Simulation summary

r2SCAN meta-GGA run on cubic GaN, temperature: 300, grain: 1 finished: lattice thermal conductivity in its best direction at 300 K by the Boltzmann equation in r2SCAN = 224.05 W/(m K), mean lattice thermal conductivity with one isotope of each element at 300 K by the Boltzmann equation in r2SCAN = 323.16 W/(m K), share of the heat-carrying phonons' scattering that is by four-phonon collisions at 300 K by the Boltzmann equation in r2SCAN = 5.8 %, free path beyond which half of the heat is carried at 300 K by the Boltzmann equation in r2SCAN = 289.7 nm, lattice thermal conductivity along a at 300 K by the Boltzmann equation in r2SCAN = 224.05 W/(m K), lattice thermal conductivity along b at 300 K by the Boltzmann equation in r2SCAN = 224.05 W/(m K); vs measured: GaN (P63mc): thermal conductivity = 2 W/(cm K) (single crystal, 1e+18 carriers per cm³, in the basal plane, 298 K, n-type, laser flash)
r2SCAN meta-GGA run on ordered Ga0.2Al0.8As (I-4, tetragonal), temperature: 300 finished: lattice thermal conductivity in its best direction at 300 K by the Boltzmann equation in r2SCAN = 47.09 W/(m K), mean lattice thermal conductivity with one isotope of each element at 300 K by the Boltzmann equation in r2SCAN = 46.89 W/(m K), share of the heat-carrying phonons' scattering that is by four-phonon collisions at 300 K by the Boltzmann equation in r2SCAN = 9.2 %, free path beyond which half of the heat is carried at 300 K by the Boltzmann equation in r2SCAN = 397.1 nm, lattice thermal conductivity along a at 300 K by the Boltzmann equation in r2SCAN = 47.09 W/(m K), lattice thermal conductivity along b at 300 K by the Boltzmann equation in r2SCAN = 47.09 W/(m K)
r2SCAN+rVV10 run on CuIn2AsTe2 (I-4m2) finished: lattice thermal conductivity in its best direction at 300 K by the Boltzmann equation in r2SCAN = 9.74 W/(m K)
r2SCAN+rVV10 run on Mg2SnS4 (Cmmm, orthorhombic), temperature: 300 finished: lattice thermal conductivity in its best direction at 300 K by the Boltzmann equation in r2SCAN = 7.93 W/(m K), mean lattice thermal conductivity with one isotope of each element at 300 K by the Boltzmann equation in r2SCAN = 5.31 W/(m K), share of the heat-carrying phonons' scattering that is by four-phonon collisions at 300 K by the Boltzmann equation in r2SCAN = 5.9 %, free path beyond which half of the heat is carried at 300 K by the Boltzmann equation in r2SCAN = 19.6 nm, lattice thermal conductivity along a at 300 K by the Boltzmann equation in r2SCAN = 3.85 W/(m K), lattice thermal conductivity along b at 300 K by the Boltzmann equation in r2SCAN = 3.83 W/(m K)
r2SCAN+rVV10 run on CuZnAuSiTe4 (I-4, tetragonal), temperature: 300 finished: lattice thermal conductivity in its best direction at 300 K by the Boltzmann equation in r2SCAN = 1.71 W/(m K), mean lattice thermal conductivity with one isotope of each element at 300 K by the Boltzmann equation in r2SCAN = 1.59 W/(m K), share of the heat-carrying phonons' scattering that is by four-phonon collisions at 300 K by the Boltzmann equation in r2SCAN = 24.7 %, free path beyond which half of the heat is carried at 300 K by the Boltzmann equation in r2SCAN = 37.4 nm, lattice thermal conductivity along a at 300 K by the Boltzmann equation in r2SCAN = 1.71 W/(m K), lattice thermal conductivity along b at 300 K by the Boltzmann equation in r2SCAN = 1.71 W/(m K)
r2SCAN meta-GGA run on YGe2Si6O (R-3m, rhombohedral), temperature: 300 finished: lattice thermal conductivity in its best direction at 300 K by the Boltzmann equation in r2SCAN = 31.04 W/(m K), mean lattice thermal conductivity with one isotope of each element at 300 K by the Boltzmann equation in r2SCAN = 25.22 W/(m K), share of the heat-carrying phonons' scattering that is by four-phonon collisions at 300 K by the Boltzmann equation in r2SCAN = 5.9 %, free path beyond which half of the heat is carried at 300 K by the Boltzmann equation in r2SCAN = 57.6 nm, lattice thermal conductivity along a at 300 K by the Boltzmann equation in r2SCAN = 31.04 W/(m K), lattice thermal conductivity along b at 300 K by the Boltzmann equation in r2SCAN = 31.04 W/(m K)
r2SCAN meta-GGA run on Li2CuVS4 (P222, orthorhombic) finished: lattice thermal conductivity in its best direction at 300 K by the Boltzmann equation in r2SCAN = 9.48 W/(m K)
r2SCAN+rVV10 run on MgBeTe2 (I-42d, tetragonal), temperature: 300 finished: lattice thermal conductivity in its best direction at 300 K by the Boltzmann equation in r2SCAN = 15.92 W/(m K), mean lattice thermal conductivity with one isotope of each element at 300 K by the Boltzmann equation in r2SCAN = 17.36 W/(m K), share of the heat-carrying phonons' scattering that is by four-phonon collisions at 300 K by the Boltzmann equation in r2SCAN = 14.1 %, free path beyond which half of the heat is carried at 300 K by the Boltzmann equation in r2SCAN = 91.5 nm, lattice thermal conductivity along a at 300 K by the Boltzmann equation in r2SCAN = 15.92 W/(m K), lattice thermal conductivity along b at 300 K by the Boltzmann equation in r2SCAN = 15.92 W/(m K)
r2SCAN meta-GGA run on ScSbO4 (P21/c) finished: lattice thermal conductivity in its best direction at 300 K by the Boltzmann equation in r2SCAN = 23.96 W/(m K), ratio of the lattice thermal conductivity to the linear expansion at 300 K in r2SCAN = 5.43 MW/m
r2SCAN meta-GGA run on Lu2O2(O2) (C2/m, monoclinic) finished: lattice thermal conductivity in its best direction at 300 K by the Boltzmann equation in r2SCAN = 22.57 W/(m K), rise in the lattice thermal conductivity in r2SCAN at 300 K with one isotope of each element = 0 %
r2SCAN meta-GGA run on Pt6AsS11 (P2/m, monoclinic), temperature: 300 finished: lattice thermal conductivity in its best direction at 300 K by the Boltzmann equation in r2SCAN = 87.37 W/(m K), mean lattice thermal conductivity with one isotope of each element at 300 K by the Boltzmann equation in r2SCAN = 43.45 W/(m K), share of the heat-carrying phonons' scattering that is by four-phonon collisions at 300 K by the Boltzmann equation in r2SCAN = 6.5 %, free path beyond which half of the heat is carried at 300 K by the Boltzmann equation in r2SCAN = 167.5 nm, lattice thermal conductivity along a at 300 K by the Boltzmann equation in r2SCAN = 31.84 W/(m K), lattice thermal conductivity along b at 300 K by the Boltzmann equation in r2SCAN = 87.37 W/(m K)
r2SCAN+rVV10 run on MgBe3Se4 (P-43m, cubic), temperature: 300 finished: lattice thermal conductivity in its best direction at 300 K by the Boltzmann equation in r2SCAN = 29.16 W/(m K), mean lattice thermal conductivity with one isotope of each element at 300 K by the Boltzmann equation in r2SCAN = 33.36 W/(m K), share of the heat-carrying phonons' scattering that is by four-phonon collisions at 300 K by the Boltzmann equation in r2SCAN = 7.0 %, free path beyond which half of the heat is carried at 300 K by the Boltzmann equation in r2SCAN = 134.9 nm, lattice thermal conductivity along a at 300 K by the Boltzmann equation in r2SCAN = 29.16 W/(m K), lattice thermal conductivity along b at 300 K by the Boltzmann equation in r2SCAN = 29.16 W/(m K)
r2SCAN+rVV10 run on NiAs-type MgTe (P63/mmc) finished: lattice thermal conductivity in its best direction at 300 K by the Boltzmann equation in r2SCAN = 3.75 W/(m K)
r2SCAN meta-GGA run on InNbO4 (P2/c, monoclinic), temperature: 300 finished: lattice thermal conductivity in its best direction at 300 K by the Boltzmann equation in r2SCAN = 12.22 W/(m K), mean lattice thermal conductivity with one isotope of each element at 300 K by the Boltzmann equation in r2SCAN = 9.59 W/(m K), share of the heat-carrying phonons' scattering that is by four-phonon collisions at 300 K by the Boltzmann equation in r2SCAN = 4.1 %, free path beyond which half of the heat is carried at 300 K by the Boltzmann equation in r2SCAN = 37.5 nm, lattice thermal conductivity along a at 300 K by the Boltzmann equation in r2SCAN = 9.88 W/(m K), lattice thermal conductivity along b at 300 K by the Boltzmann equation in r2SCAN = 6.67 W/(m K)
r2SCAN meta-GGA run on V2CrMnSi (R3m, rhombohedral), temperature: 300 (remark: without scattering by spins) finished: lattice thermal conductivity in its best direction at 300 K by the Boltzmann equation in r2SCAN = 66.86 W/(m K), mean lattice thermal conductivity with one isotope of each element at 300 K by the Boltzmann equation in r2SCAN = 70.02 W/(m K), lattice thermal conductivity along a at 300 K by the Boltzmann equation in r2SCAN = 66.86 W/(m K), lattice thermal conductivity along b at 300 K by the Boltzmann equation in r2SCAN = 66.86 W/(m K), lattice thermal conductivity along c at 300 K by the Boltzmann equation in r2SCAN = 63.43 W/(m K)
r2SCAN meta-GGA run on ordered W0.5Mo0.5O3 (R3, rhombohedral), temperature: 300 finished: lattice thermal conductivity in its best direction at 300 K by the Boltzmann equation in r2SCAN = 4.49 W/(m K), mean lattice thermal conductivity with one isotope of each element at 300 K by the Boltzmann equation in r2SCAN = 4.34 W/(m K), share of the heat-carrying phonons' scattering that is by four-phonon collisions at 300 K by the Boltzmann equation in r2SCAN = 7.0 %, free path beyond which half of the heat is carried at 300 K by the Boltzmann equation in r2SCAN = 14.0 nm, lattice thermal conductivity along a at 300 K by the Boltzmann equation in r2SCAN = 4.24 W/(m K), lattice thermal conductivity along b at 300 K by the Boltzmann equation in r2SCAN = 4.24 W/(m K)